Calculations on a C atom (bonded to 3 H and Si; one of 3 alike) of intact adsorbed SiMe3Cl on clean m-HfO$_2$($\bar{1}$11) (coverage = 0.76/nm2) with PBEsol ΔSCF on r2SCAN+rVV10 geometries (remark: its lab check passed, but had no case like this; at best metastable, as a reacted form is lower) yield a core-level C 1s binding energy (from the vacuum level of the adsorbate-free surface, calibrated to one measured line) of 290.23 eV. Calculations on a C atom (in C4H11NSi; bonded to 2 H and Si) of the adsorbed product of the step O-SiMe2(NMe2)* + H → O-SiMe(NMe2)(CH2)* + H2 (earlier: SiMe2(NMe2)2 binds at O-H and loses NMe2 as HNMe2) on (101) face of alpha-cristobalite SiO$_2$ carrying 4.9 hydroxyls per square nanometre as single silanols (coverage = 0.61/nm2) with HSE06 ΔSCF on r2SCAN+rVV10 geometries (remark: its lab check passed, but had no case like this; the product may have lower forms; less sure, as electrons probably drifted into a level that the hole pulls down; about the mean of a spin-split line) yield a core-level C 1s binding energy (from the vacuum level of the adsorbate-free surface, calibrated to one measured line) of 290.96 eV. With RPBE ΔSCF on r2SCAN+rVV10 geometries, we obtain for a C atom (in C9H9O3Ru; bonded to 2 H, C and Ru, and to Ru of the surface) of the adsorbed product of the step Ru(dmbd)(CO)3 → C9H9O3Ru* + H* (Ru(dmbd)(CO)3 dissociates at a C-H bond of one of the diene's methyls; dmbd = 2,3-dimethylbutadiene) on bare Ru(0001) (coverage 0.99 per nm²) (remark: its lab check passed, but had no case like this; the product may have lower forms) a core-level C 1s binding energy (from the Fermi level, calibrated to one measured line) of 284.11 eV. Calculations on a C atom (in C2H5; bonded to 2 H and C, and to 3 Mo of the surface; one of 2 alike) of the adsorbed product of the step ZnEt* → Zn* + Et* (earlier: ZnEt2 dissociates at its bond to Et) on bare Mo(110) (coverage 0.89 per nm²) with PBEsol ΔSCF on r2SCAN+rVV10 geometries (remark: its lab check passed, but had no case like this; the product may have lower forms) yield a core-level C 1s binding energy (from the Fermi level, calibrated to one measured line) of 284.74 eV. Calculations on a C atom (in C3H9Si; bonded to 3 H and Si; one of 3 alike) of the adsorbed product of the step SiMe3(NMe2) → SiMe3* + NMe2* on bare (100)-oriented germanium surface with asymmetric dimers in a primitive (2×2) pattern (coverage = 0.78/nm2) with PBEsol ΔSCF on r2SCAN+rVV10 geometries (remark: its lab check passed, but had no case like this; the product may have lower forms) yield a core-level C 1s binding energy (from the vacuum level of the adsorbate-free surface, calibrated to one measured line) of 288.74 eV. With PBEsol ΔSCF on r2SCAN+rVV10 geometries, we obtain for a C atom (in C4H13N2Si; bonded to 3 H and N; one of 4 alike) of the adsorbed product of the step Si-H* + SiH(NMe2)3 → Si-SiH(NMe2)2* + HNMe2 on (2×1)-reconstructed Si(100) surface with each dimer atom capped by one H (coverage = 0.85/nm2) (remark: its lab check passed, but had no case like this; the product may have lower forms) a core-level C 1s binding energy (from the vacuum level of the adsorbate-free surface, calibrated to one measured line) of 289.98 eV.